Simulation summary

Task: estimate the GGA-PBE result for orthorhombic Co4Pt (Pnma, No. 62).
Answer: ρ 11.98 g cm⁻³, formation energy with respect to competing phases 20 meV/atom, E_coh 5.18 eV/atom and electronic density of states at the Fermi level N(E_F) 0.85 per eV per atom

Q: What does GGA-PBE give for Eu2RhSi (Amm2)?
A: The ρ is 7.28 g cm⁻³, the formation energy with respect to competing phases is 34 meV/atom, the E_coh is 4.17 eV/atom and the electronic density of states at the Fermi level N(E_F) is 1.10 per eV per atom.

Task: estimate the r²SCAN result for trigonal BaB2O3F2 (P321, No. 150).
Answer: ρ 4.71 g cm⁻³, formation energy with respect to competing phases 55 meV/atom and E_coh 6.24 eV/atom

Task: estimate the r²SCAN result for tetragonal RbAgO (I4/mmm, No. 139).
Answer: ρ 4.75 g cm⁻³ and E_coh 3.01 eV/atom

Task: estimate the r2SCAN+rVV10 result for monoclinic HgAu2S2 (C2/m, No. 12).
Answer: ρ 9.16 g cm⁻³ and E_coh 3.04 eV/atom

Task: estimate the r²SCAN result for rhombohedral MgTiS2 (R-3m, No. 166).
Answer: ρ 3.33 g cm⁻³ and E_coh 4.59 eV/atom

Q: What does HSEsol give for hexagonal CsScCl3 (P63/mmc, No. 194)?
A: The ρ is 3.36 g cm⁻³.

Task: estimate the r²SCAN result for trigonal HfNb2C3 (P-3m1, No. 164).
Answer: ρ 9.52 g cm⁻³, formation energy with respect to competing phases -3 meV/atom, E_coh 7.81 eV/atom and electronic density of states at the Fermi level N(E_F) 0.25 per eV per atom

Task: estimate the GGA-PBE result for hexagonal zirconium monobromide (ZrBr) (P-6m2, No. 187).
Answer: ρ 5.04 g cm⁻³, formation energy with respect to competing phases 333 meV/atom, E_coh 4.47 eV/atom and electronic density of states at the Fermi level N(E_F) 0.55 per eV per atom

Q: What does r2SCAN+rVV10 give for monoclinic KSc2InTe4 (P2/m, No. 10)?
A: The ρ is 5.02 g cm⁻³, the formation energy with respect to competing phases is 9 meV/atom and the E_coh is 3.97 eV/atom.

Q: What does r²SCAN give for rhombohedral K2Ti(BO3)2 (R-3m, No. 166)?
A: The ρ is 3.11 g cm⁻³, the formation energy with respect to competing phases is 3 meV/atom and the E_coh is 5.97 eV/atom.

Task: estimate the r²SCAN result for tetragonal W2ReB2 (P4/mbm, No. 127) (non-spin-polarized).
Answer: ρ 16.98 g cm⁻³, E_coh 7.43 eV/atom and electronic density of states at the Fermi level N(E_F) 0.54 per eV per atom

Task: estimate the r2SCAN+U result for LaCoAlCmO6 (Pm).
Answer: ρ 8.69 g cm⁻³ and formation energy with respect to competing phases 22 meV/atom

Task: estimate the r²SCAN result for Cs2Cu2TiSe4 (P42/mcm).
Answer: ρ 5.05 g cm⁻³, formation energy with respect to competing phases -54 meV/atom and E_coh 3.80 eV/atom

Q: What does r2SCAN+rVV10 give for orthorhombic lithium indium diselenide?
A: The ρ is 4.48 g cm⁻³, the formation energy with respect to competing phases is -54 meV/atom and the E_coh is 3.44 eV/atom.
Measurements on it find a density of 4.47 g/cm³ (orthorhombic).

Task: estimate the r2SCAN+U result for tetragonal MgMnVF6 (P42nm, No. 102).
Answer: ρ 3.70 g cm⁻³

Q: What does r2SCAN+rVV10 give for trigonal Mn3Rh4Sb3 (P-3m1, No. 164)?
A: The ρ is 9.03 g cm⁻³, the formation energy with respect to competing phases is -4 meV/atom, the E_coh is 4.72 eV/atom and the electronic density of states at the Fermi level N(E_F) is 0.35 per eV per atom.

Task: estimate the r2SCAN+rVV10 result for monoclinic Bi3O4Cl (C2/c, No. 15).
Answer: ρ 8.14 g cm⁻³, formation energy with respect to competing phases 11 meV/atom and E_coh 3.95 eV/atom

Task: estimate the r²SCAN result for BaAs3 (C2/m).
Answer: ρ 5.36 g cm⁻³, formation energy with respect to competing phases -18 meV/atom, E_coh 3.44 eV/atom and electronic density of states at the Fermi level N(E_F) 0.04 per eV per atom

Task: estimate the r2SCAN+U result for NaCrSi2O6 pyroxene.
Answer: ρ 3.59 g cm⁻³
In experiments on it, the density is 3.6 g/cm³ (ureyite).

Q: What does GGA-PBE give for Tl3VO4 (P63)?
A: The ρ is 5.83 g cm⁻³, the formation energy with respect to competing phases is -54 meV/atom and the E_coh is 4.55 eV/atom.

Q: What does r²SCAN give for Ti6PtZnN2 (Fm-3m)?
A: The ρ is 7.02 g cm⁻³, the formation energy with respect to competing phases is 19 meV/atom, the E_coh is 5.64 eV/atom and the electronic density of states at the Fermi level N(E_F) is 0.81 per eV per atom.

Q: What does r²SCAN give for monoclinic NaBr2 (C2/m, No. 12)?
A: The ρ is 3.30 g cm⁻³ and the E_coh is 2.43 eV/atom.

Task: estimate the GGA-PBE result for cubic ScIrZn2 (F-43m, No. 216).
Answer: ρ 9.63 g cm⁻³, E_coh 3.85 eV/atom and electronic density of states at the Fermi level N(E_F) 0.59 per eV per atom